Computed values

r2SCAN+rVV10 gives polar orthorhombic (Pca21) ZrO2 ((111)-oriented layer strained biaxially by +2%, whole-crystal polarization flip where former spacer layers turn polar and former polar layers turn into spacers) (remark: this method missed its lab check; another path to the same state is lower; real films switch at far lower fields) an intrinsic coercive field from the path's steepest slope (forward) of 13.1 MV/cm and an intrinsic coercive field from the path's steepest slope (backward) of 13.2 MV/cm.